According to GGA-PBE, WPt3 in I4/mmm (-2.25% biaxial strain in the (001) plane) has an a-axis length of 3.831 Å, a lattice constant c of 8.290 Å, a ρ of 21.00 g/cc, a mean nearest-neighbour (NN) spacing of 2.709 Å, a shortest W–X distance (X in the first shell) of 2.709 Å and a longest W–X distance (X = first-shell neighbor) of 2.822 Å.
At the GGA-PBE level, Ga$_2$InN$_3$ in Cm shows an a-axis length of 5.776 Å, a b of 10.02 Å, a lattice constant c of 5.782 Å, a ρ of 6.237 g/cc, a mean nearest-neighbour (NN) spacing of 1.997 Å and a β (conventional cell) of 109.4 °.
At the GGA-PBE level, Co$_4$RuSi$_{10}$ in C2/m (pressure: 4 GPa) shows an a-axis length of 12.10 Å, a b of 3.787 Å, a lattice constant c of 9.130 Å, a ρ of 5.300 g/cc, a mean nearest-neighbour (NN) spacing of 2.288 Å and a shortest Si–X distance (X in the first shell) of 2.255 Å.
At the GGA-PBE level, WTaCN in P3m1 shows an a-axis length of 3.152 Å, a lattice constant c of 6.032 Å, a ρ of 12.50 g/cc and a mean nearest-neighbour (NN) spacing of 1.995 Å.
At the GGA-PBEsol level, VMgNaO$_4$ in Cmcm shows an a-axis length of 5.596 Å, a b of 8.802 Å, a lattice constant c of 6.751 Å, a ρ of 3.241 g/cc, a mean nearest-neighbour (NN) spacing of 1.825 Å and a shortest V–X distance (X in the first shell) of 1.681 Å.
At the GGA-PBEsol level, PtCoNi2Ge2Si2 in Pm (-1.5% biaxial strain in the (010) plane) shows an a-axis length of 5.202 Å, a b of 3.484 Å, a lattice constant c of 5.730 Å, a ρ of 9.159 g/cc, a mean nearest-neighbour (NN) spacing of 2.305 Å and a shortest Ni–X distance (X in the first shell) of 2.264 Å.
At the r²SCAN level, Ba2HfPbO6 in P4/mmm shows an a-axis length of 4.232 Å, a lattice constant c of 8.445 Å, a ρ of 8.304 g/cc, a mean nearest-neighbour (NN) spacing of 2.271 Å, a shortest O–X distance (X in the first shell) of 2.057 Å and a longest O–X distance (X = first-shell neighbor) of 2.165 Å.
At the GGA-PBEsol level, PdCoSi in P$\bar{6}$2m (treated as non-magnetic) shows an a-axis length of 5.933 Å, a lattice constant c of 3.605 Å, a ρ of 8.768 g/cc and a mean nearest-neighbour (NN) spacing of 2.324 Å.
At the r²SCAN level, Co6HfZr2Si6 in C2/m (-1.6% biaxial strain in the (001) plane) shows an a-axis length of 13.98 Å, a b of 5.167 Å, a lattice constant c of 5.510 Å, a ρ of 7.572 g/cc, a mean nearest-neighbour (NN) spacing of 2.324 Å and a shortest Zr–X distance (X in the first shell) of 2.819 Å.
According to GGA-PBEsol, TiHfGe$_2$Si$_2$ in C2 (ε$_{biax}$ = -1.2% in the (001) plane) has an a-axis length of 4.934 Å, a b of 8.423 Å, a lattice constant c of 5.055 Å, a ρ of 7.739 g/cc, a mean nearest-neighbour (NN) spacing of 2.615 Å and a shortest Si–X distance (X in the first shell) of 2.604 Å.
According to GGA-PBEsol, CaCo4O8 in R-3m (+2% uniaxial strain along [0001]) has an a-axis length of 5.569 Å, a lattice constant c of 16.52 Å, a ρ of 4.536 g/cc, a mean nearest-neighbour (NN) spacing of 1.909 Å, a shortest O–X distance (X in the first shell) of 1.855 Å and a longest O–X distance (X = first-shell neighbor) of 1.885 Å.
At the GGA-PBEsol level, MoTi$_3$ZrN$_5$ in R3m (ε$_{biax}$ = -0.8% in the (0001) plane) shows an a-axis length of 2.998 Å, a lattice constant c of 37.78 Å, a ρ of 6.789 g/cc, a mean nearest-neighbour (NN) spacing of 2.122 Å, a shortest Zr–X distance (X in the first shell) of 2.220 Å and a longest Zr–X distance (X = first-shell neighbor) of 2.240 Å.